a single Mo adatom on Si(100)-(2×1), with one H on each dimer atom by r2SCAN+rVV10 -> distance to the closest Si atom at the transition state for the easiest surface hop 2.43 angstrom, perpendicular height at the transition state for the most favourable hop, referenced to the clean surface's highest atom -1.52 angstrom, abs(μ_spin) on the adatom (Hirshfeld, easiest-hop saddle) 3.04 Bohr magnetons